Formula & Space group & Functional & Result \\
\hline
intermetallic FeCo$_{3}$Pt$_{3}$ & #8 & EAM (force field) & lowest optical phonon at the zone centre (negative if imaginary) 64.96 cm⁻¹ \\
Na$_{3}$CrO$_{8}$ (sodium chromium oxide) & #121 & DFT-PBEsol & largest spin moment on one atom 1.084 μB; magnetocrystalline anisotropy (positive for an easy axis) 0.002 meV/atom; magnetocrystalline anisotropy per volume (positive for an easy axis) 0.024 MJ/m³; orbital moment of the most magnetic element -0.027 μB \\